Q: What does vdW-DF-cx give for Bi substituting for Si in La3CuSiS7 in P63 (1 in 4)?
A: The calculated maximum bandgap in the neighbourhood of the Fermi energy is 1.090 eV and the calculated ε(lowest unoccupied) − ε(highest occupied) is 0.053 eV.

Q: What does HISS give for monoclinic H2MnP2O7 in C2/c, No. 15?
A: The calculated maximum bandgap in the neighbourhood of the Fermi energy is 6.801 eV, the calculated ε(lowest unoccupied) − ε(highest occupied) is 6.801 eV and the maximum site-projected spin moment is 4.428 μB.

Q: What does r²SCAN+SOC give for tetragonal Rh4Pt in I4/m, No. 87 (remark: doubtful: it includes the strain energy of another functional's geometry)?
A: The heat of formation is -0.02 eV/atom.

Task: estimate the TM result for a neutral Ca vacancy (5-fold site) in BaCa3Pd in I4mm (25-atom cell, from the pure elements) (remark: doubtful: it includes the strain energy of another functional's geometry).
Answer: formation energy 1.07 eV

Q: What does r²SCAN+SOC give for tetragonal CaAu2Si2 in I4/mmm, No. 139?
A: The density of states N(E) averaged over approximately EF ± 0.2 eV is 0.261 states/eV per atom.

Task: estimate the BEEF-vdW result for the (110) facet of tetragonal Ti2NiAu in P4mm, No. 99 (t_film = 4.5 Å) (remark: doubtful: it includes the strain energy of another functional's geometry).
Answer: surface energy 1.61 J/m^2

Q: What does DFT-PBEsol give for the (100) surface of ε1-Cu3Ge in Pmmn (8.3 Å film)?
A: The WF is 4.80 eV.
In the lab, Cu3Ge (Pmmn) shows a work function of 4.47 eV (epitaxial film on sapphire, average value, Kelvin probe force microscopy).

Task: estimate the LAK result for a neutral Rb-on-Cs antisite in CsRb2MgBr5 in Immm (36-atom cell, from the pure elements) (remark: doubtful: it includes the strain energy of another functional's geometry).
Answer: formation energy 0.29 eV